DFT results

O6 Si2 Sn1 (space group C2), oxygen-site phosphorus (P_O) (site 2 of 3), substituted fraction x = 1/24 by revPBE (remark: doubtful: it includes the strain energy of another functional's geometry) → substitutional energy 5.36 eV
Pb3ZrTi2O9 (space group Cmm2), Al substituting for Ti, 1 in 4 by r²SCAN → substitutional energy 3.07 eV
N3 Nb1 Ta2 (space group Amm2), nitrogen-site carbon (C_N) (next to 2 Nb and 4 Ta), substituted fraction x = 1/15 by r²SCAN → substitutional energy 1.84 eV
ScInO3 (space group R32), Ge substituting for In, 1 in 8 by MACE-MPA-0 (machine-learned potential) → substitutional energy 0.33 eV
Cd1 In2 Li4 Pd1 (space group R3m), cadmium-site gold (Au_Cd), substituted fraction x = 1/4 by PET-MAD-S 1.6 (machine-learned potential) → substitutional energy -0.72 eV
Se1 Te1 Zn2 (space group P2), tellurium-site sulfur (S_Te) (site 1 of 2), substituted fraction x = 1/6 by PET-MAD-S 1.6 (machine-learned potential) → substitutional energy -0.73 eV
ScVSe2Te2 (space group P-6m2), P substituting for Se, 1 in 8 by LDA (remark: doubtful: it includes the strain energy of another functional's geometry) → substitutional energy 0.78 eV
Cu6GaSn (space group P-6m2), Zn substituting for Ga, 1 in 6 by PET-OMAD-S (machine-learned potential) → substitutional energy 0.15 eV
Al2 C3 Nb1 Ti4 (space group R3m), carbon-site phosphorus (P_C) (site 1 of 3), substituted fraction x = 1/12 by SevenNet-l3i5 (machine-learned potential) → substitutional energy 0.77 eV
beta-indium monoselenide, indium-site tin (Sn_In), substituted fraction x = 1/16 by LDA (remark: doubtful: it includes the strain energy of another functional's geometry) → substitutional energy 1.13 eV
C15 CaAl2 (space group Fd-3m), aluminum-site germanium (Ge_Al), substituted fraction x = 1/16 by GGA-PBE → substitutional energy -0.24 eV
Pt2 Si2 Ti1 Zr1 (space group Pmn21), silicon-site germanium (Ge_Si) (next to 4 Pt, 3 Ti and 2 Zr), substituted fraction x = 1/8 by GGA-PBEsol → substitutional energy 0.63 eV